Calculated properties

Task: estimate the PET-OMat-S (machine-learned potential) result for rhombohedral CoMoRu₄ [R3, No. 146] (biaxially strained by +1.6% in the (0001) plane) (remark: without LO-TO splitting).
Answer: highest phonon wavenumber at q = 0 (without LO–TO splitting) 230 cm^-1

Q: What does DFT (r2SCAN) give for trigonal ordered Mg₀.₂₅Hg₀.₃₇₅Zn₀.₃₇₅Te [P3m1, No. 156] (remark: without LO-TO splitting)?
A: The highest phonon wavenumber at q = 0 (without LO–TO splitting) is 280 cm^-1.